Simulation summary

Crystal  System  Method  Sphere-integrated magnetic moment on the N after 4.2 fs [Bohr magnetons]  Sphere-integrated magnetic moment on the N after 8.77 fs [Bohr magnetons]  Sphere-integrated magnetic moment on the N after 13.06 fs [Bohr magnetons]  Sphere-integrated magnetic moment on the N after 19.04 fs [Bohr magnetons]  Sphere-integrated magnetic moment on the N after 26.53 fs [Bohr magnetons]  Sphere-integrated magnetic moment on the N after 36.09 fs [Bohr magnetons]
GaN(0001) with an Cl to top-Ga ratio of 3:4  recoil ejection of N from the surface, kick along the outward normal to the N atom, which has 4 N-Ga bonds to the surface and lies 2.76 Å below the highest atom, 1.05 nm² cell at 0 K, one trajectory after a recoil of 12.44 eV  r²SCAN molecular dynamics  0.00  0.00  0.00  0.00  0.00  0.81